{"compound": "P-3m1 Zr5Te6(10-11) on Fm-3m Pt(100)", "method": "r²SCAN+rVV10", "work of separation [J/m²]": 3.00, "shortest distance across [Å]": 2.57, "contact potential [eV]": -1.76}